Calculated properties

tetragonal ZrCo2Ge2 [No. 139]
functional: DFT (PBEsol)
bulk modulus K: 179 GPa

triclinic Pb2Hg3Cs2S8 [No. 2]
functional: DFT (PBEsol)
electron effective mass m*: 0.51 m₀

cubic LiNaTe [No. 216]
functional: DFT (PBEsol)
E_f: -0.91 eV/atom

tetragonal AlBP2 [No. 115]
functional: DFT (PBEsol)
average volume per atom: 15.7 Å³/atom

trigonal Cd2MgO3 [No. 164]
functional: DFT (r2SCAN)
elastic stiffness coefficient c33: 270.0 GPa
elastic stiffness coefficient c44: 64.19 GPa
ν_H: 0.308
v_L (polycrystal): 5.910 km s⁻¹
polycrystalline transverse sound velocity: 3.111 km s⁻¹
Debye temperature from elastic constants: 453.9 K

tetragonal Au2NbTa [No. 123]
functional: TPSS
remark: doubtful
density of states within about 0.2 eV of the Fermi energy: 0.756 states/eV per atom
average Fermi velocity: 4.407 10⁵ m/s

orthorhombic Fe2Sr3O5 [No. 71]
functional: SevenNet-l3i5 (machine-learned potential)
G_VRH: 46.27 GPa
Young's modulus (Voigt–Reuss–Hill average): 118.0 GPa
ν_H: 0.276
v_L (polycrystal): 5.457 km s⁻¹
polycrystalline transverse sound velocity: 3.038 km s⁻¹
Debye temperature from elastic constants: 407.9 K

cubic PbMn [No. 198]
functional: hybrid DFT (HSE06)
calculated bandgap: 0.00 eV

monoclinic InBY4Sb6 [No. 8]
functional: r²SCAN+SOC
E_f: -0.45 eV/atom

CuAg7S4 [Cm]
functional: HSE06+D3(BJ)
density of states within about 0.4 eV of the Fermi energy: 0.028 states/eV per atom

cubic InPt2Y [No. 225]
functional: DFT (r2SCAN)
density: 12.73 g/cc
mean NN distance: 2.930 Å
a-axis length: 6.766 Å
Y-site bond length averaged over the 8 nearest neighbours: 2.930 Å

rhombohedral BiTaNa2O6 [No. 146], at 4 gigapascals
functional: DFT (r2SCAN)
a-axis length: 5.525 Å
unit-cell parameter c: 13.67 Å
density: 7.329 g/cc
mean NN distance: 2.040 Å
shortest bond length from O to its first coordination sphere: 1.954 Å
largest O–ligand distance in the first coordination shell: 2.290 Å

tetragonal YLaO2Te [No. 107]
functional: PET-OMat-S (machine-learned potential)
bulk modulus K: 73 GPa

monoclinic Mo2V4N3 [No. 5]
functional: DFT-LDA
average volume per atom: 10.6 Å³/atom

rhombohedral Pb2AlLiO6 [No. 146]
functional: DFT (r2SCAN)
a-axis length: 5.289 Å
unit-cell parameter c: 14.17 Å
density: 7.900 g/cc
mean NN distance: 1.971 Å
average distance from Pb to its 6 nearest neighbors: 2.194 Å

Sr4CaS5 [I4/mmm]
functional: WC
hole effective mass m_h* harmonically averaged over directions: 0.484 m₀